Computed values

crystal  space group  case  theory  result
MnBa₂O₂Cl₂  No. 139  lattice parameters set to Sr₂MnO₂Cl₂ values  PBEsol+SOC  density of states within about 0.2 eV of the Fermi level 0.308 states/eV per atom; largest spin moment on one atom 4.010 μB; largest orbital moment on one atom, in size 0.011 μB
Ta₂ZrTiSi₂  No. 107  -  LDA  density of states within about 0.2 eV of the Fermi level 0.491 states/eV per atom
WB  No. 63  lattice parameters set to CrB values  LDA (VWN)  density of states within about 0.2 eV of the Fermi level 0.299 states/eV per atom; mean Fermi velocity 8.420 10⁵ m/s
Ir₂HfSi₂  No. 139  -  PBEsol+SOC  density of states within about 0.2 eV of the Fermi level 0.318 states/eV per atom
Ti₂CAs  No. 166  -  LDA  density of states within about 0.2 eV of the Fermi level 0.768 states/eV per atom; mean Fermi velocity 2.990 10⁵ m/s; energy relative to the P63/mmc structure 99.81 meV/atom; Drude plasma energy (mean over directions) 3.980 eV; Drude plasma energy (in the basal plane) 4.715 eV; resistivity times mean free path, ρλ (mean over directions) 11.52 10⁻¹⁶ Ω m²
InB₃P₃As  No. 156  -  PBEsol  density of states within about 0.2 eV of the Fermi level 0.196 states/eV per atom
Ag4Cd  Immm  -  LDA  density of states within about 0.2 eV of the Fermi level 0.280 states/eV per atom
TaGeSi  No. 22  -  PBEsol  density of states within about 0.2 eV of the Fermi level 0.337 states/eV per atom; Drude plasma energy (mean over directions) 4.135 eV; resistivity times mean free path, ρλ (mean over directions) 16.77 10⁻¹⁶ Ω m²
Sn₂Co₂Ge  No. 164  lattice parameters set to Co₂Al₂Ge values  rMS-RPBEl  density of states within about 0.2 eV of the Fermi level 0.333 states/eV per atom
CoB  No. 63  -  TM  density of states within about 0.2 eV of the Fermi level 0.347 states/eV per atom; mean Fermi velocity 3.140 10⁵ m/s
IrMo₂Si₃  No. 123  ε_biax = +3% in the (110) plane  r²SCAN  density of states within about 0.2 eV of the Fermi level 0.638 states/eV per atom; energy relative to the unstrained cell 21.42 meV/atom; mean in-plane stress, positive in tension 7.720 GPa
Si₅C₃  No. 160  uniaxial strain ε = +2% along [0001]  PBEsol  density of states within about 0.2 eV of the Fermi level 0.235 states/eV per atom; uniaxial stress, positive in tension 4.669 GPa
Al₃Cu₂NiY₃  No. 189  -  PBEsol  density of states within about 0.2 eV of the Fermi level 0.780 states/eV per atom
VBa₂S₂Se₂  No. 139  -  r²SCAN  density of states within about 0.2 eV of the Fermi level 0.420 states/eV per atom; spin polarisation near the Fermi level 93.04 %; largest spin moment on one atom 1.270 μB
ZrHfCN  No. 160  -  HSE06  density of states within about 0.2 eV of the Fermi level 0.198 states/eV per atom; mean Fermi velocity 9.920 10⁵ m/s
LaNi2Sn  R-3m  -  r2SCAN+SOC  density of states within about 0.2 eV of the Fermi level 0.799 states/eV per atom; mean Fermi velocity 3.741 10⁵ m/s